Simulation summary

r²SCAN gives the scandium hafnium nitride Sc₂HfN (space group R3̄m) an E_form of -1.08 eV/atom.